Calculated properties

[transition-state theory on ωB97M-V//r2SCAN+rVV10] SiO2 (amorphous, dried, strained exposed Si, 1.4 free OH/nm²), reaction PH2(tBu) → C4H10P* + H* (by P-H scission, with the H going to the surface's O, opening one of the surface's Si-O bonds; PH2(tBu) = (tert-butyl)phosphine), 10 Pa gas pressure, 1.45 nm² cell (remark: r2SCAN+rVV10 missed its lab check on sticking probabilities; one patch of a glass that a learned potential made; the slab has a lower form): Arrhenius activation energy Ea with the adsorbed state as initial state, T = 250 °C = 1.06 eV, log10 k_fwd (k_fwd in s⁻¹, adsorbed reactant) at 250 °C = 2.9, lg(k_rev/s⁻¹), T = 250 °C = 1.9, lg(rf / s⁻¹) per site, reverse reaction excluded, T = 250 °C = 0.1